Calculated properties

Compound, System, Theory, Remark, net Si atom uptake per ALD cycle at 200 °C [atoms/nm²], net Ti atom uptake per ALD cycle at 200 °C [atoms/nm²], net Si atom uptake per ALD cycle at 300 °C [atoms/nm²], net Si atom uptake per ALD cycle at 400 °C [atoms/nm²], net Ti atom uptake per ALD cycle at 400 °C [atoms/nm²]
TiSi2 growth on the Si-terminated (111) surface of C54-phase TiSi2 by thermal ALD with Ti(N(CH3)2)4 first and SiH2Cl2 second, "doses: 10 Pa for 2 s then 100 Pa for 10 s, with 5 s purges", a mean-field microkinetic model on optB88-vdW//rev-vdW-DF2 (worse than guessing on published processes), "this model missed its lab check; growth from the precursor alone may be false; the model has no sink for the precursor's carbon, so any that stays limits growth; some by-products' volatility is assumed; saturation is unsure, as dense layers rebuild the surface; no growth of TiSi2, with solid SiC favoured; that may be false, as this functional puts deposition too far uphill; the precursor alone deposits more if its residues can form a compound", 0.00, 0.00, 0.00, 0.00, 0.00